First-principles data

formula; symmetry; case; functional; remark; result
orthorhombic CaY₂O₄; Cmcm, No. 63; -; r2SCAN+D3(BJ); -; "average high-frequency dielectric constant 3.853; n_∞ (orientational average) 1.963"
spinel MgV2O4; Fd-3m; +0.8% uniaxial strain along [001]; SevenNet-0 (machine-learned potential); "not the ground state; without LO-TO splitting"; highest phonon wavenumber at q = 0 (without LO–TO splitting) 587 cm⁻¹
monoclinic LuSc₂Sn₃O₆; C2/m, No. 12; -; r²SCAN; -; "mass density 6.445 g/cm^3; mean nearest-neighbour (NN) spacing 2.179 Å; unit-cell edge length a 5.639 Å; unit cell dimension b 9.759 Å; c 6.973 Å; lattice parameter β (conventional cell) 105.7 °"
Mn2FeOsSi8; I4/mmm; -; HSE06; -; calculated VBM–CBM gap 0.00 eV
tetragonal zirconium chloride; I4̄2m, No. 121; -; vdW-DF-cx; without LO-TO splitting; highest phonon wavenumber at q = 0 (without LO–TO splitting) 411 cm⁻¹
HfZr2TiN2; Pm; -; vdW-DF-cx; -; electronic density of states near the Fermi level (within about 0.2 eV) 0.489 states/eV per atom
NbRuAs; F-43m; -; LDA; -; atomic volume 16.8 Å3/atom
tetragonal CoNiAu₂Sn₈; I4/mmm, No. 139; -; SOGGA; -; "electronic density of states near the Fermi level (within about 0.4 eV) 0.486 states/eV per atom; ω_max(Γ) of the simulation cell 175.0 cm⁻¹; enthalpy of mixing ΔH_mix from the P4/mmm end members CoAuSn₄ and NiAuSn₄ -0.993 meV/atom"
tetragonal MgHgTe₂; P4̄m2, No. 115; -; PET-OMAD-S (machine-learned potential); -; enthalpy of mixing ΔH_mix from the F4̄3m end members HgTe and MgTe 13.63 meV/atom
AcScTeO6; P312; -2% uniaxial strain along [0001]; HSE06; -; lowest zone-centre optic mode frequency (negative when imaginary) 93.68 cm⁻¹
rhombohedral FrRhF₆; R3̄, No. 148; -; r2SCAN+rVV10; -; formation enthalpy -2.09 eV per atom
trigonal LiIrSe₂; P3̄m1, No. 164; -; PBEsol; -; Debye temperature (elastic) 280.0 K
tetragonal Sc₂Se; P4/nmm, No. 129; -; HSE06; -; atomic volume 22.0 Å3/atom
Zn5S4Te; I-4m2; -; r²SCAN; -; formation enthalpy -0.87 eV per atom
AlB2-type niobium diboride; -; +1.6% biaxial strain parallel to (101̄0), zero out-of-plane strain; PBEsol+SOC; -; "electronic density of states near the Fermi level (within about 0.2 eV) 0.352 states/eV per atom; mean Fermi velocity ⟨v_F⟩ 7.992 10⁵ m/s; elastic strain energy 10.26 meV/atom; ⟨σ_∥⟩ (tension positive) 10.90 GPa"
In4NP3; R3m; -; r²SCAN; -; lowest zone-centre optic mode frequency (negative when imaginary) 42.57 cm⁻¹